With r²SCAN, we obtain for Mg15ZrSi16O48 (Cmm2) a mass density of 4.20 g cm⁻³, an energy relative to competing phases of 298 meV/atom and a cohesive energy of 5.81 eV/atom.

Calculations on the Hf1 Ti1 W4 (331) surface (F-43m) with r²SCAN yield a specific surface energy of 3.35 J/m^2.